{"compound": "the reaction Ti(cyclo[CCHCHCHCHCH])(C6H6)* → Ti(C6H6)* + cyclo[CCHCHCHCHCH]* on Si/Ti-terminated Ti5Si3(0001)", "method": "r2SCAN+rVV10//rev-vdW-DF2", "remark": "the same calculation in rev-vdW-DF2 missed its lab check; run without spin, with rev-vdW-DF2's change with spin added; the program warned about an electronic state; a much lower path may exist", "E_a from the adsorbed reactant [eV]": 1.55}
{"compound": "a-In–Ga–Zn–O with cation ratio In:Ga:Zn = 3:1:2", "system": "In atom (with a share of the trapped electrons; neighbours O at 2.16, 2.23, 2.27, 2.28 and 2.36 Å; nearest metal In at 3.05 Å; 1.74 Å from the defect) at an O vacancy with one H 2.0 Å away (charge -1; as H on metal; the missing O was bonded to 3 In; the metals nearest to the vacant site are In at 1.7 Å, In at 1.7 Å, In at 2.2 Å, Ga at 3.6 Å and Ga at 3.6 Å)", "method": "DFT (r2SCAN)", "remark": "not checked against measurements; a learned potential made the glass; metals trap two of the electrons, and in HSE06 such forms are almost never as stable as charge +1; without the cell's charged background, about 0.2 eV higher per unit of positive charge; with the core hole its sign may differ", "In 1s BE shift (initial state only) vs. mean In BE of the defect-free film [eV]": 0.50, "In 1s binding energy shift in the initial-state approximation, relative to the same atom without the defect [eV]": 0.72}
{"compound": "elementary step c-(CH2CHCHCHCHCH)* → C6H6* + H* over Rh(100)", "method": "r2SCAN+rVV10//rev-vdW-DF2", "remark": "the same calculation in rev-vdW-DF2 missed its lab check; the saddle is mainly another motion than the bond's breaking", "E_a from the adsorbed reactant [eV]": 0.18}
{"compound": "Me-amd/Ni2Al3(10-11) (Al-terminated)", "system": "1.93 nm² cell, Me-amd: N,N'-dimethylacetamidinate", "method": "rev-vdW-DF2", "work function at a coverage of 2.1 per nm² [eV]": 2.22, "q_Bader per adsorbate (average, 2.1 nm⁻²) [e]": -1.01, "work function at a coverage of 2.6 per nm² [eV]": 2.05, "q_Bader per adsorbate (average, 2.6 nm⁻²) [e]": -1.01, "work function at a coverage of 3.1 per nm² [eV]": 1.89, "q_Bader per adsorbate (average, 3.1 nm⁻²) [e]": -1.01}
{"compound": "amorphous ternary oxide containing gallium and zinc in a mole ratio of 1 to 2", "system": "Ga atom (bonded to 4 O; 3.46 Å from the defect) at an O vacancy (charge 0; the missing O was bonded to 2 Ga and 2 Zn; nearest metals Ga at 1.5 Å, Zn at 1.5 Å, Ga at 1.9 Å, Zn at 2.9 Å and Ga at 3.5 Å)", "method": "DFT (r2SCAN)", "remark": "such values missed their lab check; a learned potential made the glass", "⁷¹Ga quadrupole coupling constant (C_Q) [MHz]": 13.5, "asymmetry parameter η of the electric field gradient tensor": 0.68}
{"compound": "tetragonal ordered Ge0.25Si0.75", "space_group": "P-4m2, No. 115", "system": "point defect As_Ge, chemically ordered alloy", "method": "DD-RSH-CAM", "remark": "a less sure level; may be too deep; this method missed its lab check", "(+1/0) level's depth below the conduction band minimum [eV]": 0.14}
{"compound": "Ir(acac)(CO)2(ads) → Ir(CH3C(O)CC(CH3)O)(CO)2(ads) + H(ads) on Ir(211) at a preadsorbed O coverage of 7.7 nm⁻²", "system": "1.82 nm² cell, acac: acetylacetonate", "method": "RPBE//rev-vdW-DF2", "transition-state energy referenced to the vapour-phase reactant [eV]": 2.96, "transition-state destabilization relative to the clean surface, both energies referenced to the gas (positive = less stable) [eV]": 4.00}
{"compound": "aqueous [Au(HSO4)(H2O)]", "system": "linear, singlet, ligand bound by 1 sulfuryl O, protonated at sulfuryl O; ligand, in any protonation state: sulfate", "method": "ωB97M-V/SMD//B3LYP-D4 with no outer waters", "intrinsic atomic orbital (IAO) charge of the Au atom [e]": 0.59, "intrinsic atomic orbital charge on the hydrogen sulfate ligand [e]": -0.78, "q_IAO(H2O ligand) [e]": 0.19, "most positive H atomic charge (IAO) [e]": 0.456}
{"compound": "theta-aluminium oxide", "system": "V_Al-Mg_Al complex, net charge -1, spin state S = 3/2, lattice sites: Al (4 × O, d_avg = 1.77 Å) and Al (6 × O, d_avg = 1.93 Å), symmetry ~Cs", "method": "r2SCAN on HSE06 geometries", "remark": "the ground state is unsure", "spin population summed over all Al atoms [electrons]": -0.04, "spin population summed over all Mg atoms [electrons]": 0.00, "spin population summed over all O atoms [electrons]": 3.04}
{"compound": "an extra He atom in amorphous Ru50Ta50", "system": "in one cell, at the highest saddle of the easiest endless path, with nearby atoms Ta 2.00, Ta 2.01, Ta 2.25, Ta 2.36, Ta 2.53 Å away, without zero-point energy", "method": "RPBE on rescaled r2SCAN geometries", "remark": "not checked against measurements; for H in metallic glasses such barriers are mostly above the measured ones; a learned potential made the glass", "permeation activation energy per atom relative to He gas [eV]": 4.20, "activation barrier for diffusion [eV]": 1.24}
{"compound": "O vacancy with 2 added H atoms near the amorphous HfO2/amorphous SiO2 interface", "system": "2.0 Å into the a-HfO2 from interface 1", "method": "DFT (r2SCAN)", "remark": "one site in one model; the defect moves or rebonds away from this site; a lower structure may be missing; not checked against measurements", "E_b (positive = bound) vs. 2 isolated interstitial H atoms 3.8 Å into a-HfO2, E_F at midgap of a-HfO2 [eV]": -0.95}
{"compound": "baddeleyite-type hafnium dioxide", "system": "Ti_Hf-Sn_Hf complex, charge -1, spin 1/2, about C1 symmetry, nucleus: Hf with 7 O at 2.05 to 2.25 Å, 3.38 Å from the atom with the most spin", "method": "r2SCAN on HSE06 geometries", "N↑ − N↓ in the atom's Voronoi cell [electrons]": 0.004}
{"compound": "GaN(10-10), with one NH2 on each top Ga and one H on each top N", "system": "reaction N-H* + WF6 → N-WF5* + HF (first ligand exchange), 0.99 nm² cell", "method": "transition-state theory on HSE06-D3(BJ)//r2SCAN+rVV10", "remark": "r2SCAN+rVV10 missed its lab check on barriers; other bonds change too", "log10 of the first-order rate constant in s⁻¹ for barrier crossing from the adsorbed state at 100 °C": 2.3, "log10 of the first-order rate constant in s⁻¹ for barrier crossing from the adsorbed state at 200 °C": 4.6, "log10 of the first-order rate constant in s⁻¹ for barrier crossing from the adsorbed state at 300 °C": 6.1, "log10 of the first-order rate constant in s⁻¹ for barrier crossing from the adsorbed state at 400 °C": 7.1}
{"compound": "quartz (silicon dioxide)", "space_group": "P3221, No. 154", "system": "Cu_i-C_O complex, charge +2, spin 1/2, about C1 symmetry, nucleus: Cu with 2 O at 1.86 to 1.89 Å and 1 C at 2.11 Å, part of the defect, 2.11 Å from the atom with the most spin", "method": "r2SCAN on HSE06 geometries", "remark": "transition-metal guests' couplings missed their lab check; may be spin-contaminated; the orbital term is left out, and may be large", "anisotropic part (A∥ − A_iso)/2 of the ⁶³Cu hyperfine interaction [MHz]": -79.2}
{"compound": "splitting of the silicon model compound Si(SiH3)F2-SiH3 at the Si-Si bond by the HF2⁻ anion in water", "system": "1 extra explicit H2O, 1 M etchant, associative mechanism", "method": "B3LYP-D4/C-PCM", "remark": "this method missed its lab check; with so few waters the barrier may be far off", "free-energy increase ΔG at 25 °C between the two states identified by ωB97M-V as setting the barrier [kJ mol⁻¹]": 74.7}
{"compound": "amorphous ternary oxide containing indium and zinc in a mole ratio of 5 to 1", "system": "In atom (with a share of the trapped electrons; neighbours O at 2.11, 2.17, 2.24, 2.26 and 2.34 Å; nearest metal In at 2.91 Å; 2.42 Å from the defect) at an O vacancy holding one H (charge -1; as H on metal; the missing O was bonded to 4 In; nearest metals In at 2.0 Å, In at 2.2 Å, In at 2.3 Å, In at 2.4 Å and Zn at 3.3 Å)", "method": "DFT (r2SCAN)", "remark": "such values missed their lab check, which had only other elements; a learned potential made the glass; it may ionize in a larger cell; metals trap two of the electrons, and in HSE06 such forms are almost never as stable as charge +1", "nuclear quadrupole interaction constant C_Q(¹¹⁵In) [MHz]": 191, "asymmetry parameter η of the electric field gradient tensor": 0.50}
{"compound": "reaction HfCp2Cl2(g) + 11/3 SiH2Cl2(g) → HfSi(s) + 5/3 CpH(g) + 5/3 SiHCl3(g) + SiCl2(g) + 5/6 C2H4(g) + 7/3 HCl(g)", "method": "r2SCAN+rVV10//rev-vdW-DF2", "remark": "this method missed its lab check, putting depositions too far uphill", "electronic contribution to the reaction energy [eV]": 5.65, "free energy of reaction, ΔG_r, at 200 °C and a partial pressure of 1 bar for each gas [eV]": 3.68, "free energy of reaction, ΔG_r, at 300 °C and a partial pressure of 1 bar for each gas [eV]": 3.27, "free energy of reaction, ΔG_r, at 400 °C and a partial pressure of 1 bar for each gas [eV]": 2.87}
{"compound": "SiHCl3 on Si(110) whose top Si atoms each carry one H", "system": "undissociated, 0.80 molecules/nm²", "method": "ωB97M-V//r2SCAN+rVV10", "remark": "not checked against measurements", "E_ads (negative for stable adsorption) [eV]": -0.35}
{"compound": "beta-trisilicon tetranitride", "space_group": "P63/m, No. 176", "system": "point defect Cd_Si, charge -2, defect conc. 1E20 cm-3, w/o free-carrier scattering", "method": "r2SCAN + T-matrix and Boltzmann transport", "remark": "this method missed its lab check on dopants that give free carriers; the defect's scattering is probably a little low; this method makes the pure crystal's conductivity far too high", "mean defect-induced phonon scattering rate at 2 THz [ns⁻¹]": 18, "mean defect-induced phonon scattering rate at 3 THz [ns⁻¹]": 320, "mean defect-induced phonon scattering rate at 4 THz [ns⁻¹]": 280, "mean defect-induced phonon scattering rate at 6 THz [ns⁻¹]": 220, "mean defect-induced phonon scattering rate at 8 THz [ns⁻¹]": 190, "mean defect-induced phonon scattering rate at 12 THz [ns⁻¹]": 160}
{"compound": "amorphous ternary oxide containing indium and gallium in a mole ratio of 3 to 1", "system": "In atom (bonded to 6 O; 2.74 Å from the defect) at interstitial H (charge +1; as a hydroxyl; nearest metals Ga at 2.2 Å, In at 2.6 Å, In at 2.6 Å, In at 2.7 Å and In at 2.7 Å)", "method": "HSE06 on r2SCAN geometries", "remark": "such values missed their lab check, which had only other elements; a learned potential made the glass", "nuclear quadrupole interaction constant C_Q(¹¹⁵In) [MHz]": 288}
{"compound": "amorphous ternary oxide containing gallium and zinc in a mole ratio of 2 to 1", "system": "O atom (bonded to 2 Ga and 1 Zn; 3.90 Å from the defect) at interstitial H (charge -1; as H on metal; nearest metals Ga at 1.7 Å, Zn at 1.8 Å, Ga at 2.2 Å, Zn at 3.0 Å and Ga at 3.1 Å)", "method": "DFT (r2SCAN)", "remark": "such values missed their lab check; a learned potential made the glass; usually not the lowest form at this charge; the sign means little, as η is near 1", "¹⁷O quadrupole coupling C_Q (eQV_zz/h) [MHz]": -4.58, "asymmetry parameter η of the electric field gradient tensor": 0.94}
{"compound": "diamond (carbon)", "system": "point defect Al_i, q = +2, 1 unpaired spin", "method": "r2SCAN + T-matrix", "remark": "not checked against measurements; leaves out scattering by the defect's spin or reorientation", "lowest phonon resonance frequency (sharp or broad resonance) in the scattering phase shifts [THz]": 9.5}
{"compound": "InN(0001) with co-adsorbed H on surrounding sites", "system": "reaction AlCl3(g) + NH2* → NH(AlCl2)* + HCl(g) (exchange with a surface group; the two bonds swap partners) at a surface In atom, three out of four top-layer atoms carry H, as does an In next to the site, 1.30 nm² simulation cell", "method": "r2SCAN+rVV10", "remark": "not checked against measurements; a higher saddle may lie on the way; other bonds change too; the saddle covers only a later part of the step; the saddle covers only part of the step; the saddle may be that of another motion; the surface rearranged as it relaxed", "activation energy of the reverse reaction starting from an intermediate [eV]": 0.68}
{"compound": "trigonal niobium subnitride", "space_group": "P-31m, No. 162", "system": "O diffusing interstitially, at the highest-energy saddle point for 3D diffusion, O coordinated by 4 Nb and 3 N", "method": "DFT (r2SCAN)", "vibrational quantum of O for the lower of two modes orthogonal to the reaction coordinate (rigid host) [meV]": 79, "upper local-mode energy ħω_⊥ of oxygen transverse to the path (frozen host) [meV]": 82}
{"compound": "1L SnSiSeTe (SnS-type, top Si/Se, bottom Sn/Te)", "system": "in a form with the cell's two metals shifted opposite ways, on the polar form's lattice", "method": "r2SCAN+rVV10", "remark": "not checked against measurements; the gap closes away from the polar form, so it's sensitive to the k-mesh", "energy referenced to the polar state [meV per 4-atom cell]": 193.50}
{"compound": "wurtzite aluminium nitride", "system": "N_i-Sc_Al complex, charge +2, spin 1/2, about Cs symmetry, nucleus: N with 1 N at 1.18 Å, 1 Al at 1.93 Å and 1 Sc at 2.34 Å, part of the defect and with the most spin, mean of 2 alike", "method": "hybrid DFT (HSE06)", "¹⁴N principal hyperfine coupling constant (smallest in magnitude) [MHz]": -7.76, "nitrogen-14 hyperfine interaction tensor eigenvalue with the middle absolute value [MHz]": -7.91, "largest-magnitude principal value of the ¹⁴N hyperfine tensor [MHz]": 61.8, "core polarisation term of the ¹⁴N isotropic HFCC [MHz]": -22.3}
{"compound": "a-In–Ga–Zn–O with cation ratio In:Ga:Zn = 2:3:1", "system": "O atom (bonded to 1 In and 2 Ga; 3.84 Å from the defect) at an O vacancy (charge +2; the missing O was bonded to 1 In and 2 Ga; nearest metals Ga at 2.2 Å, In at 2.2 Å, Ga at 2.8 Å, Zn at 3.0 Å and In at 3.1 Å)", "method": "DFT (r2SCAN)", "remark": "not checked against measurements; a learned potential made the glass; without the cell's charged background, about 0.2 eV higher per unit of positive charge; with the core hole its sign may differ", "O 1s BE shift (initial state only) vs. mean O BE of the defect-free film [eV]": -0.26, "O 1s binding energy shift in the initial-state approximation, relative to the same atom without the defect [eV]": -0.11}
{"compound": "TiN(111) slab capped by a complete layer of NH in place of the next N plane", "system": "C atom (bonded to 3 H and Al; one of 2 alike) of intact adsorbed AlMe2(OiPr), areal coverage of 1.08 per square nanometer", "method": "RPBE ΔSCF on r2SCAN+rVV10 geometries", "remark": "its lab check passed, but had no case like this; an idealized termination; the hole is probably overscreened in this small cell", "C 1s core-level binding energy relative to E_F (calibrated against one experimental peak) [eV]": 283.92}
{"compound": "GaEt3 adsorbed on fluorinated β-Ga2O3(010), with 2.9 terminal F and 8.7 bridging F per nm²", "system": "undissociated, 0.73 molecules/nm²", "method": "RPBE-D3//r2SCAN+rVV10", "remark": "not checked against measurements; the surface is metastable, as it has a lower form; at best metastable, as a reacted form is lower in r2SCAN+rVV10", "E_ads (negative for stable adsorption) [eV]": -0.81}
{"compound": "Ni(PF3)4 adsorbed on Ni/Si-terminated NiSi(111) precovered with 3.9 CH3 per nm²", "system": "1.54 nm² cell", "method": "rev-vdW-DF2", "remark": "this method missed its lab check on clean surfaces", "adsorption energy (negative values indicate binding) [eV]": -0.49, "E_ads − E_ads(clean surface), positive if weaker [eV]": 0.04}
{"compound": "first intermediate along the aqueous acid-hydrolysis pathway, with H3O⁺, for the Si-O bond of SiF3-OSiH3 (SiO2 cluster)", "system": "2 further explicit waters, etchant at 1 mol/L, associative path; at this point: adduct", "method": "ωB97M-V/SMD//B3LYP-D4", "Wiberg index of the scissile Si–O bond to the leaving group": 0.67, "IAO-derived charge of the silicon center [e]": 2.05, "intrinsic atomic orbital (IAO) charge of the departing oxygen [e]": -1.00}
{"compound": "Si0.5Ge0.5(100)-p(2×2) (clean, asymmetric-dimer model)", "system": "O atom (bonded to O, and to Si of the surface) of intact adsorbed O3, areal coverage of 0.82 per square nanometer", "method": "r2SCAN on r2SCAN+rVV10 geometries", "remark": "one random arrangement of the alloy; at best metastable, as a reacted form is lower", "net Bader charge of the oxygen atom in the ground state [e]": -0.85}